Computed values

Within DFT-r2SCAN, Ba4AuSn [C2/c] is found to have a nearest-neighbour Ba–Au distance of 3.28 Å and a nearest-neighbour Ba–Sn distance of 3.59 Å.
Within r2SCAN+U, Cs3Np2OCl10 [C2/m] is found to have a nearest-neighbour Np–O distance of 1.90 Å, a nearest-neighbour Np–Cl distance of 2.53 Å and a nearest-neighbour Cs–Cl distance of 3.55 Å.
Ti5MnCo6 [Cmmm] was studied in DFT-r2SCAN, where its nearest-neighbour Ti–Co distance equals 2.54 Å and its nearest-neighbour Mn–Co distance equals 2.59 Å.
Within DFT-r2SCAN, CuAg3Zn4 [P4/mmm] is found to have a nearest-neighbour Cu–Zn distance of 2.53 Å and a nearest-neighbour Ag–Zn distance of 2.74 Å.